Calculations on Cu2PbSe2Te (Imm2) with HSEsol yield a computed E<sub>g</sub> of 0.00 eV.
Calculations on Au8Zn2Al (C2/m) (-3% biaxial strain in the (100) plane, other dimensions held) with HISS yield a computed E<sub>g</sub> of 0.00 eV.
With PBEsol, we obtain for TiFeSi2 (Fm-3m) (on the lattice of MnFeSi2) a computed E<sub>g</sub> of 0.00 eV.
Calculations on orthorhombic BiGa<sub>3</sub>N<sub>4</sub> (Pmm2) with B3LYP (remark: doubtful) yield a computed E<sub>g</sub> of 0.53 eV.